## the reaction CH3CH2OH* → CH2CH2OH* + H* on Ru(0001) precovered with 2.0 CH2CHCHCH2 per nm², 1.02 nm² cell
r2SCAN+rVV10//rev-vdW-DF2 results
remark: the same calculation in rev-vdW-DF2 missed its lab check on clean surfaces' barriers; any barrier to entering the layer is left out
energy of the transition state relative to the gas-phase reactant: 0.02 eV

## surface reaction Rh(acac)3* -> Rh(CH3C(O)CHC(CH2)O)(acac)2* + H* on the (211) surface of Rh precovered with 10.1 H per nm², 1.78 nm² cell, acac: acetylacetonate
rev-vdW-DF2 results
remark: this method missed its lab check on clean surfaces' barriers; any barrier to entering the layer is left out
energy of the transition state relative to the gas-phase reactant: -1.50 eV

## surface reaction HCOOH_ads → HCOO_ads + H_ads on Ir(111) with 3.9 × 10¹⁴ cm⁻² of preadsorbed CO, 1.03 nm² cell
rev-vdW-DF2 results
remark: this method missed its lab check on clean surfaces' barriers; any barrier to entering the layer is left out
energy of the transition state relative to the gas-phase reactant: -0.20 eV

## surface reaction HCOOH_ads → HCOO_ads + H_ads on Mo(110) with 3.6 × 10¹⁴ cm⁻² of preadsorbed PF3, 1.12 nm² cell
r2SCAN+rVV10//rev-vdW-DF2 results
remark: the same calculation in rev-vdW-DF2 missed its lab check on clean surfaces' barriers; any barrier to entering the layer is left out
energy of the transition state relative to the gas-phase reactant: -1.30 eV

## surface step SiCl3N(C(CH3)(NCH3))(CH3)* → SiCl2N(C(CH3)(NCH3))(CH3)* + Cl* on the Ni/Si-terminated NiSi(010) surface (axes b < a < c)
optB88-vdW//rev-vdW-DF2 results
remark: the same calculation in rev-vdW-DF2 missed its lab check; the saddle is mainly another motion than the bond's breaking
energy of the transition state relative to the gas-phase reactant: -1.18 eV

## the reaction Cu(dmap)2* → Cu(CH3N(CH3)CH2CH(CH2)O)(dmap)* + H* on Al-terminated θ-CuAl2(001) precovered with 16.4 H per nm², 1.83 nm² cell, dmap: 1-dimethylamino-2-propoxide
rev-vdW-DF2 results
remark: this method missed its lab check on clean surfaces' barriers; the barrier may be far too high, as the path may not begin at the reactant's lowest pose; the surface itself rearranges; the layer rearranges into a higher form than its reference, and a lower one may exist; may include a further rebuilding of the surface
energy of the transition state relative to the gas-phase reactant: -0.18 eV
energy of the transition state less that on the clean surface, both relative to the gas: 2.81 eV